Computed values

PBEsol run on zinc blende GaP (F-43m, #216), point defect V_Ga^×, calculated in a cell of 32 atoms finished: mean outward relaxation of the nearest neighbours around the defect = -0.157 Å, greatest distance moved by any host atom = 0.157 Å
HSE06 run on wurtzite AlAs (P63mc), (10-10) surface, 13.8 Å film finished: computed bandgap energy = 2.14 eV; vs measured: bulk AlAs (F-43m): band gap = 2.17 eV (298 K)
PET-MAD-S 1.6 (machine-learned potential) run on WNb (Cmmm, #65) finished: V/N = 16.9 A^3/atom
PBE run on (111) face-centered cubic Ni surface, thickness t = 8.0 Å (remark: doubtful: it includes the strain energy of another functional's geometry) finished: surface energy σ = 1.91 J/m2; vs measured: Ni (Fm-3m): mean surface energy = 1.86 J/m² (in ultra high vacuum or helium)
r2SCAN run on Rb2Au2I3Cl3 (P1) finished: computed bandgap energy = 0.43 eV
PBEsol run on VZrSe4 (Pc, #7) finished: density of states within about 0.4 eV of the Fermi energy = 0.372 states/eV per atom, near-E_F spin polarization = 71.46 %, maximum site-projected spin moment = 1.131 μ_B
PBE+D3(BJ) run on L-SbOF, point defect V_F^×, 24-atom host supercell, chemical potentials taken from the elemental phases finished: energy of formation = 4.37 eV
PBEsol run on zinc-blende SiGe (F-43m) finished: bulk modulus B_0 = 82 GPa